[DFT (r2SCAN)] LiMgIrAl (P4/nmm): volume = 15 Å³ per atom
[anisotropic Eliashberg theory in PBEsol] LiPdBeAl (F-43m): superconducting temperature by anisotropic Eliashberg theory = 0.9 K
[r2SCAN+rVV10] Li₄CuCl₅ (I4/mmm, No. 139): holes' distance to the next band at their edge = 0.50 eV, electrons' least distance to the next band, among the states near their edge = 2.21 eV, holes' least distance to the next band, among the states near their edge = 0.40 eV, distance from the electrons' edge to the other spin's = 0.00 eV, distance from the holes' edge to the other spin's = 0.00 eV
[a constant relaxation time in r2SCAN] Li₃CuS₂ (P4̄m2, No. 115), temperature: 300, doping: 19: Seebeck coefficient with 10¹⁹ electrons per cm³ at 300 K from the bands alone = -231 μV/K, Seebeck coefficient with 10¹⁹ holes per cm³ at 300 K from the bands alone = 413 μV/K
[r2SCAN+rVV10] NaCl (F4̄3m, No. 216): lowest optical vibration at Γ = 209 cm⁻¹, highest vibration at Γ, with the longitudinal shift = 270 cm⁻¹, mean frequency of the polar vibrations = 209 cm⁻¹
[DFT (r2SCAN)] Li₂CeP₂ (P3̄m1, No. 164), temperature: 600, doping: 21: two-signed Seebeck coefficient at 600 K = -759 μV/K
[DFT (PBEsol)] LiIrO₃ (R3c, No. 161): formation energy = -1.2 eV per atom
[r2SCAN+rVV10] Pb₃Po₂Se (P3̄m1, No. 164): net magnetic moment = 0.0 μB per atom
[DFT (r2SCAN)] BaMnAsF (P4/nmm, No. 129): volume = 22 Å³ per atom
[r2SCAN+rVV10] Sr2SnI6 (R-3m): static dielectric constant = 17
[r2SCAN+rVV10] Ba₂AgF₇ (C2/m, No. 12): energy above competing phases = 13 meV/atom
[DFT (r2SCAN)] Li₂AgGa (F4̄3m, No. 216): net magnetic moment = 0.0 μB per atom